Calculated properties

According to HSE06, a nearest-neighbor F$_{i}$–B$_{C}$ pair in 4H-SiC [P6$_3$mc] (4H polytype, charge -1, spin 1/2, on the quasi-cubic site of C, about Cs symmetry, nucleus: C with 4 Si at 1.88 to 1.90 Å, 3.04 Å from the atom with the most spin, mean of 2 alike) (remark: this charge is never the stable one) has a ¹³C Fermi contact term a of 10.5 MHz, a ¹³C anisotropic hyperfine parameter b (A∥ = a + 2b) of 2.87 MHz, an atomic spin population (Voronoi partitioning) of 0.025 electrons, an integrated s spin density inside the atomic PAW sphere of 0.002 electrons and a PAW-sphere p spin population of the atom of 0.013 electrons.

According to HSE06, Ga$_{C}$ in diamond (C) (charge 0, spin 1/2, about C3v symmetry, nucleus: C with 4 C at 1.52 to 1.56 Å, 4.17 Å from the atom with the most spin, mean of 3 alike) has a ¹³C Fermi contact term a of 2.53 MHz, a ¹³C anisotropic hyperfine parameter b (A∥ = a + 2b) of 2.50 MHz, an atomic spin population (Voronoi partitioning) of 0.016 electrons, an integrated s spin density inside the atomic PAW sphere of 0.001 electrons and a PAW-sphere p spin population of the atom of 0.011 electrons.